Calculated properties

DFT-r2SCAN predicts that aluminum at a Σ3 (112)[1-10] symmetrical tilt grain boundary in face-centered cubic copper (solute concentration per unit boundary area: 1.6 nm⁻²) (remark: this method missed its lab check) has an impurity segregation energy at its preferred segregation site, relative to its preferred site in bulk copper (negative if bound) of -0.09 eV.